[HSE06 hybrid DFT] silicon, interstitial Ge atom, charge +1, spin 1/2, about C3v symmetry, nucleus: Si with 4 Si at 2.38 to 2.40 Å and 1 Ge at 2.71 Å, 2.71 Å from the atom with the most spin (remark: this charge is never the stable one; probably depends on the cell's size; the isotropic part lacks core polarization): principal ²⁹Si hyperfine value (smallest in size) = -124 MHz, principal ²⁹Si hyperfine value (middle in size) = -128 MHz, principal ²⁹Si hyperfine value (largest in size) = -128 MHz